Computed values

p(2×2)-O/Ir(111) (0.25 ML, fcc hollow), Cl atom (bonded to Ir of the surface) of reacted NbCl5 (split into Cl4Nb (on Ir and O) and Cl (on Ir)), θ = 0.98 nm⁻² by RPBE ΔSCF on r2SCAN+rVV10 geometries (remark: not checked against measurements; other products may be lower) => ΔEB(Cl 2p3/2) + Φ(adsorbate-free surface), relative to the average over 5 Cl bonded to Nb in gaseous NbCl5 -3.35 eV